First-principles data

[Zn(C2H6O7P2)(H2O)4] in water, octahedral, singlet, ligand bound by 2 phosphoryl O, protonated at alcohol O and phosphoryl O ×2; ligand, in any protonation state: 1-hydroxyethane-1,1-diphosphonate; B3LYP-D4/C-PCM with 12 explicit outer waters; number of hydrogen bonds accepted from the outer waters 6